At the DFT (PBEsol) level, CdCu2GeS2Te2 [Fmm2, #42] (remark: without LO-TO splitting) shows a highest optical phonon frequency at Γ of 306 cm-1.